DFT results

tetragonal CoF₃ [I4/mcm]; r²SCAN+U; net magnetization 0.0 μB per atom
monoclinic C₆H₈O₄Zn [P2/c]; r²SCAN+rVV10; effective mass of holes in a direction inclined at 20° to [101̄] 4.6 m0; hole effective mass along the b axis 5.6 m0; effective mass of holes in a direction inclined at 10° to [101] 9.2 m0
orthorhombic Ni₂NpO₈Pd [Cmmm]; r²SCAN+U; Np 5f orbital occupancy per atom 3.6; E_F-referenced center of mass of the occupied Np 5f partial DOS -1.78 eV; O 2p orbital occupancy per atom 4.7; E_F-referenced center of mass of the occupied O 2p partial DOS -3.14 eV
triclinic Gd₃O₁₂Y₅ [P1]; r2SCAN meta-GGA; electron DOS mass m_de 0.47 m0; conduction band effective density of states N_c at 300 K 8e+18 cm^-3; energy difference from the first conduction band to the next with the same spin 0.40 eV; energy separation to the opposite-spin conduction band minimum 0.03 eV; hole effective mass 6.6 m0; effective hole mass for density of states calculations 4.9 m0
trigonal AuPdS₄V₂ [P3̄m1]; r2SCAN meta-GGA; DOS at E_F with SOC 0.44 per eV per atom
orthorhombic NbTaZr [Imma]; r2SCAN meta-GGA; average Bader volume of Zr 16.8 Å3; average Bader volume of Ta 23.0 Å3; average Bader volume of Nb 20.7 Å3
InSb2Se [P21/m]; r²SCAN+rVV10; interband part of Im ε(ω) at a photon energy of 3 eV 16; interband part of Im ε(ω) at a photon energy of 5 eV 6.5
monoclinic La₂MgO₆Tc [C2/m]; r2SCAN meta-GGA; maximum spin moment within an atomic sphere 1.65 Bohr magnetons
monoclinic CoO₈Pb₂Pu [P2/m]; HSE06 hybrid DFT; theoretical direct band gap 2.48 eV
CoO2 [Pnnm]; r²SCAN+U; fractional change in magnetic moment per fractional change in volume 0.44; bulk modulus 245 GPa
tetragonal AlPd₄Y₅ [P4/mmm]; r2SCAN meta-GGA; average Bader volume of Y 15.9 Å3; average Bader volume of Pd 27.5 Å3; average Bader volume of Al 29.1 Å3
In(IO3)3 [P63]; HSE06 hybrid DFT; theoretical VBM–CBM gap 5.0 eV